First-principles data

r2SCAN+rVV10 predicts that the SnS-type SnTe monolayer (initially polar structure relaxed at +4% armchair strain and fixed zigzag cell length) (remark: not checked against measurements) has a distance from 5-fold coordinated tin to the nearest tellurium atom of 2.90 Å and a largest Sn–Te interatomic distance for Sn with 5 neighbours of 3.55 Å.